When a near-interface Ge dangling bond with three Ge back-bonds at Al2O3/Ge(001) (0.7 Å into the Ge from interface 1, the upper (001) face of Ge against Al2O3, total charge 0, reaction: Ge-H + H′2 → Ge-H′ + HH′) is calculated with HSE06 (remark: one path at one site in one model; an end point may not be fully relaxed; more than one step, with one saddle converged; HSE06 and r2SCAN have different tops; not checked against measurements), the energy at the top of the reaction barrier, taking the isolated uncharged passivated site plus H2 in vacuum as zero is 0.41 eV.
When a near-interface Ge dangling-bond defect backed by one Ge and two Si at SiO2 on relaxed Si0.5Ge0.5(001) (0.9 Å into the Si0.5Ge0.5 from interface 1, total charge 0, reaction: Ge-H + H′2 → Ge-H′ + HH′) is calculated with HSE06 (remark: one path at one site in one model; HSE06 and r2SCAN have different tops; this method missed its lab check), the energy at the top of the reaction barrier, taking the isolated uncharged passivated site plus H2 in vacuum as zero is 2.85 eV.